Q: What does PBE give for InGaAlP<sub>3</sub> (space group P3m1) (remark: doubtful)?
A: The ε<sub>s</sub> is 12.7.